Computed values

| crystal | symmetry | functional | shear modulus μ [GPa] | Young's modulus [GPa] |
|---|---|---|---|---|
| W$_2$Ta | No. 139 | DFT-PBEsol | 133 | 345 |
| VAuO$_4$ | No. 15 | DFT (r2SCAN) | 18 | 46 |